[DFT-r2SCAN] 4H-carborundum, complex formed by a vanadium atom occupying a Si lattice site and antisite Si on the C sublattice, 4H polytype, charge state +2, point group Cs: bond length Si-C (the shortest at the defect) = 1.766 Å, net spin moment = 1 μB